Computed values

(100) cleavage through a layer of substitutional La on Cu sites in copper (Cu) in Fm-3m (3.92 La per nm² or 1 per 4 primitive cells of the plane, neutral cell, cut between atomic planes 1.79 Å apart) was studied in r2SCAN+rVV10 on r2SCAN geometries (remark: the same calculation in r2SCAN missed its lab check), where its change in relaxed cleavage energy per lanthanum atom (energy of segregation from the crystal to the cleaved surface, negative means embrittlement) equals -3.61 eV and its relative shift of the relaxed separation work from the pure-crystal value equals -55.6 %.
gaseous Co(vtms)(CO)2(NO) (name: dicarbonyl(nitrosyl)(vinyltrimethylsilane)cobalt) was studied in ωB97X-D3(BJ), where its ZPVE equals 4.908 eV.